Simulation summary

| Crystal | Symmetry | Functional | Result |
|---|---|---|---|
| Cs2P3 | Fddd | r2SCAN+rVV10 | mean atoms-in-molecules (AIM) charge on Cs 0.75 e; mean atoms-in-molecules (AIM) charge on P -0.50 e |
| Li3Pb2Se6U | C2/m | r2SCAN+rVV10 | hull distance 8 meV/atom; crystal binding energy relative to isolated atoms 3.93 eV atom⁻¹; density ρ 6.48 g/cm³; spin-orbit-corrected formation energy per atom -1.124 eV atom⁻¹ |
| O6Ta2Zn | P321 | r²SCAN | minimum Ta–O interatomic distance 1.89 Å; minimum Zn–O interatomic distance 2.06 Å |
| Cu3Hf3Ti2 | Immm | r²SCAN | net spin moment 0.00 Bohr magnetons per atom |
| Ag4CaSc | Cmmm | r²SCAN | electronic DOS at the Fermi energy 0.54 per eV per atom |
| Zn2Ga8Al | C2/m | r²SCAN | ε1 at 633 nm -22; Im(ε) at 633 nm 37 |
| Mg2IrAu | I4/mmm | r²SCAN | electronic DOS at the Fermi energy 0.24 per eV per atom |
| ordered FrI0.75Cl0.25 | Cmmm | r2SCAN+rVV10 shifted to the HSE06 gap | photon energy at which the direct absorption coefficient reaches 1 μm⁻¹ 4.61 eV; calculated E_onset − Eg 0.12 eV; photon energy at which the direct absorption coefficient reaches 10 μm⁻¹ 5.41 eV; α_dir(589 nm) 0.00 per μm; η_max of an ideal 0.5 μm thick solar cell (direct transitions only) 0.0 % |